{"compound": "MnZnGa4O8", "space_group": "No. 216", "method": "DFT (PBEsol)", "atomic volume [Å³ per atom]": 10.6}
{"compound": "Pt5Sn", "space_group": "Cmmm", "system": "(100) surface, 10.0 Å film", "method": "r2SCAN+SOC", "density of states N(E) averaged over approximately EF ± 0.2 eV [states/eV per atom]": 0.754}
{"compound": "YMnGe", "space_group": "No. 62", "system": "Mo-for-Mn substitution (Mo_Mn), 1 in every 8 substituted", "method": "r2SCAN meta-GGA", "remark": "doubtful: it includes the strain energy of another functional's geometry", "substitution energy [eV]": 0.82}
{"compound": "La5CoAu2", "space_group": "No. 55", "system": "(0 1 0) face, 18.6-Å-thick slab", "method": "DFT (PBEsol)", "workfunction [eV]": 2.78}
{"compound": "TiTaAlN", "space_group": "No. 187", "method": "MACE-MPA-0 (machine-learned potential)", "VRH shear modulus G [GPa]": 112.0, "Hill-averaged Young's modulus [GPa]": 283.9, "C11 [GPa]": 338.2, "C12 [GPa]": 141.5, "C13 [GPa]": 129.1, "C33 [GPa]": 356.6}
{"compound": "Bi2InS4Cl", "space_group": "C2/m", "system": "(010) surface, 7.8 Å film", "method": "r2SCAN meta-GGA", "mean distance to the closest neighbouring atom [Å]": 2.550, "separation of the film's two opposite outermost atomic planes [Å]": 7.019, "minimum distance between any two atoms [Å]": 2.430}
{"compound": "IrSbS", "space_group": "No. 29", "method": "evGW0@PBEsol", "calculated lowest direct bandgap [eV]": 2.116}
{"compound": "SrSc4Zn5", "space_group": "No. 123", "system": "(1 1 0) face, 9.6-Å-thick slab", "method": "vdW-DF3-opt1", "remark": "doubtful: it includes the strain energy of another functional's geometry", "surface formation energy [J m⁻²]": 1.20}